{"compound": "NbNiPd", "space_group": "Cmcm", "method": "DFT-r2SCAN", "quadrupole coupling size (Ni) [MHz]": 5.92, "highest NQR line (Ni) [MHz]": 3.01, "field gradient Vzz (Pd) [×10²¹ V/m²]": -5.09, "field gradient's asymmetry (Pd)": 0.30, "quadrupole coupling size (Pd) [MHz]": 81.3, "highest NQR line (Pd) [MHz]": 24.0}